DFT results

CsAuC2 in C2/m by GAM -> calculated E_gap 2.08 eV
(101)-oriented Ni₂Cu surface in I4₁/amd, 10.3 Å film by r²SCAN -> E_vac − EF 4.61 eV
(001)-oriented orthorhombic yttrium nickelate surface, 7.7 Å film by r²SCAN+rVV10 -> net magnetic moment μ 0.20 μB per atom
TiWN in I4₁md by r²SCAN -> atomic volume 11.9 Å^3/atom
CsK₂Cl₃ in Immm by r²SCAN+SOC -> electron effective mass m* 0.45 m_e
SrVZnF₆ in P312, neutral vanadium interstitial, 27-atom cell by PBEsol+DMFT -> largest screened d-shell local moment in the paramagnetic phase 2.996 μ_B, maximum short-time (τ = 0) d-shell moment 3.059 μ_B
(100)-oriented Ag₄Zn₅ surface in I4/mmm, 12.4 Å film by r²SCAN -> mean nearest-neighbor separation 2.664 Å, slab thickness d between the centres of the outermost atoms 11.01 Å, min. internuclear distance 2.597 Å
MnPd₆Al in P4/mmm, neutral Al antisite on the Mn site (Al_{Mn}), 32-atom cell, from the pure elements by PBEsol -> E_form -1.70 eV